Computed values

The reaction B-C + HF → B-F + H-C of one molecule with one B-C bond in Si<sub>28</sub>B<sub>24</sub>N<sub>54</sub>C<sub>8</sub>H<sub>10</sub> model of amorphous SiBCN with 8 at.% hydrogen (at one 1.55 Å bond picked for a low transition state, with the attacked B bonded to 2 N and 1 C, and the leaving C to 3 B and 1 Si at angles of 93°, 99° and 105° to the bond, in the product) was studied in r2SCAN+rVV10 (remark: the glass is a bond-switching model), where its Bader atomic charge Q of the attacked boron centre equals 2.34 e, its AIM charge on the departing carbon atom equals -1.96 e, its atoms-in-molecules (AIM) net charge of the molecule's fluorine equals -0.87 e and its atoms-in-molecules (AIM) net charge of the transferred hydrogen equals 0.02 e.

Within r2SCAN+rVV10, the reaction B-N + H2 → B-H + H-N of one molecule with one B-N bond in amorphous sp²-BN (at one 1.51 Å bond picked for a low transition state and for a low product, with the attacked B bonded to 3 N, and the leaving N to 3 B at angles of 105° and 135° to the bond, in the product) (remark: the glass is a bond-switching model) is found to have a Bader atomic charge Q of the attacked boron centre of 2.13 e, an AIM charge on the departing nitrogen atom of -1.91 e, a Bader charge of the molecule's attacking hydrogen of -0.63 e and an atoms-in-molecules (AIM) net charge of the transferred hydrogen of 0.42 e.

The reaction B-O + H2 → B-H + H-O of one molecule with one B-O bond in borophosphosilicate glass (Si<sub>28</sub>B<sub>6</sub>P<sub>4</sub>O<sub>75</sub>, B:P:Si = 3:2:14) (in the product state for a representative 1.35 Å B–O bond, attacked B coordinated by 3 O, leaving O by 1 B and 1 Si at 149° to the bond) was studied in r2SCAN+rVV10 (remark: the glass is a bond-switching model; the attacked bond doesn't fully break), where its Bader atomic charge Q of the attacked boron centre equals 2.28 e, its AIM charge on the departing oxygen atom equals -1.54 e, its Bader charge of the molecule's attacking hydrogen equals -0.64 e and its atoms-in-molecules (AIM) net charge of the transferred hydrogen equals 0.72 e.